Calculated properties

r2SCAN gives cleavage on the (10-10) plane of CdSe (space group P63mc) (wurtzite structure, cut between atomic planes 2.50 Å apart, with Cd and Se outermost on both sides) a normal traction Tn at rigid opening δ = 0.15 Å of 4.91 GPa, a normal traction Tn at rigid opening δ = 0.3 Å of 7.31 GPa, a normal traction Tn at rigid opening δ = 0.45 Å of 8.17 GPa, a normal traction Tn at rigid opening δ = 0.51 Å of 8.24 GPa, a normal traction Tn at rigid opening δ = 0.6 Å of 8.13 GPa and a normal traction Tn at rigid opening δ = 0.8 Å of 7.33 GPa.